Computed values

[PBEsol] tetragonal Sr4Mn4SnGe3 (I4mm) (remark: not the ground state; doubtful: the cell and its end members may not have kept one structure): mixing enthalpy with respect to P4/nmm SrMnSn and P4/nmm SrMnGe = 44.61 meV atom⁻¹